V_O defect in the vicinity of the interface between HfO2/SiO2 and Si0.75Ge0.25(001) coherently strained to Si, 1.3 Å from SiO2/Si0.75Ge0.25 interface 1 on the upper (001) face of Si0.75Ge0.25, within the amorphous SiO2; HSE06 (remark: one site in one model; shallow levels aren't counted); stable charge across the gap of Si0.75Ge0.25: 0.00 e
interstitial O near the interface of SiO2 on Si0.75Ge0.25(110) strained to Si, depth 0.3 Å in Si0.75Ge0.25 (interface 1), 2-fold Si coordination for q = 0, 2-fold for q = -2; HSE06 (remark: one site in one model; shallow levels aren't counted); stable charge across the gap of Si0.75Ge0.25: 0.00 e